Calculated properties

* Zn substituting for Al near the a-Al2O3/a-InGa3Zn2O8 interface, 1.5 Å into the amorphous Al2O3 from interface 1, at a site bonded to 4 O: DFT-HSE06 (remark: one site in one model; shallow levels aren't counted) preferred charge state for a Fermi level at the valence band top of amorphous InGa3Zn2O8 0.00 e, charge state of lowest formation energy at the conduction band minimum of amorphous InGa3Zn2O8 -1 e